Calculated properties

* the reactant complex of the gas-phase protolysis RhClI2 + HI → RhI3 + HCl, singlet: ωB97X-D3(BJ) sum of Hirshfeld charges on the atoms of the first reactant -0.23 e